| Crystal | Space group | Case | Functional | Result |
|---|---|---|---|---|
| CoPdPt2 | P4/mmm | in the unit cell of CoPt2Ni | DFT (PBEsol) | mean nearest-neighbour distance 2.560 Å; average of the 12 shortest interatomic distances from the Pd site 2.693 Å |
| HfS8Sn2Ti | P2/m | in the unit cell of TiVSn2S8 | r2SCAN+D3(BJ) | mean nearest-neighbour distance 2.473 Å; average of the 6 shortest interatomic distances from the Hf site 2.527 Å |
| C2HgN2Se2 | P21/c | ε = -3% along [010], all other strain components zero | HSE06+D3 | mean nearest-neighbour distance 1.540 Å; shortest Se–X distance (X in the first shell) 1.820 Å; longest center-to-vertex distance in the Se coordination polyhedron 1.820 Å |
| Cu3O5Sr2 | Immm | -2.25% (001) biaxial strain, out-of-plane dimension fixed | r2SCAN meta-GGA | mean nearest-neighbour distance 2.043 Å; shortest O–X distance (X in the first shell) 1.915 Å; longest center-to-vertex distance in the O coordination polyhedron 2.134 Å |
| Cs2Cd2PBi | P4mm | on the lattice of Cs2Cd2AsBi | r2SCAN meta-GGA | mean nearest-neighbour distance 3.170 Å; average of the 4 shortest interatomic distances from the P site 2.829 Å |
| CGePb2 | R3m | ε = +1.5% along [0001], all other strain components zero | r2SCAN meta-GGA | mean nearest-neighbour distance 2.437 Å; shortest Ge–X distance (X in the first shell) 2.677 Å; longest center-to-vertex distance in the Ge coordination polyhedron 2.810 Å |
| CuK5O2Pt | P4/mmm | in the unit cell of K5PtAuO2 | r2SCAN meta-GGA | mean nearest-neighbour distance 2.554 Å; average of the 12 shortest interatomic distances from the Cu site 3.746 Å |
| Hf2Zr2S5Te3 | Pm | -3.6% uniaxial strain along [001], other dimensions held | r2SCAN+D3(BJ) | mean nearest-neighbour distance 2.606 Å; shortest Hf–X distance (X in the first shell) 2.496 Å; longest center-to-vertex distance in the Hf coordination polyhedron 2.868 Å |
| As2SSb2Te5 | - | 2D sheet | DFT (PBEsol) | mean nearest-neighbour distance 2.796 Å; distance between the outermost atomic planes 7.115 Å; lattice parameter a 4.039 Å; cell length b 6.997 Å; average of the 6 shortest interatomic distances from the As site 2.851 Å |
| BaIn2O4 | P21/m | +1.6% (100) biaxial strain, out-of-plane dimension fixed | r2SCAN meta-GGA | mean nearest-neighbour distance 2.254 Å; shortest In–X distance (X in the first shell) 2.156 Å; longest center-to-vertex distance in the In coordination polyhedron 2.274 Å |
| NbS2 (niobium(IV) sulfide) | - | 2D sheet | DFT (PBEsol) | mean nearest-neighbour distance 2.461 Å; distance between the outermost atomic planes 3.080 Å; lattice parameter a 3.324 Å; average of the 6 shortest interatomic distances from the Nb site 2.461 Å |
| La6GePb2 | Amm2 | on the lattice of La6GeSb2 | r2SCAN meta-GGA | mean nearest-neighbour distance 3.160 Å; average of the 9 shortest interatomic distances from the Pb site 3.410 Å |
| BaMo2O5 | C2/m | in the unit cell of BaTi2O5 | r2SCAN meta-GGA | mean nearest-neighbour distance 2.024 Å; mean first-shell distance at the Mo site 2.040 Å |
| AlB2V2 | Cmmm | in the unit cell of Mn2AlB2 | DFT (PBEsol) | mean nearest-neighbour distance 1.992 Å; average of the 6 shortest interatomic distances from the V site 2.134 Å |
| Ag2P4Sr3Zn2 | P-3m1 | +2.4% (10-10) biaxial strain, out-of-plane dimension fixed | r2SCAN meta-GGA | mean nearest-neighbour distance 2.682 Å; shortest Ag–X distance (X in the first shell) 2.499 Å; longest center-to-vertex distance in the Ag coordination polyhedron 2.510 Å |
| Al3Ca2Ga5 | Amm2 | +3% (010) biaxial strain, out-of-plane dimension fixed | r2SCAN meta-GGA | mean nearest-neighbour distance 2.762 Å; shortest Ga–X distance (X in the first shell) 2.560 Å; longest center-to-vertex distance in the Ga coordination polyhedron 2.664 Å |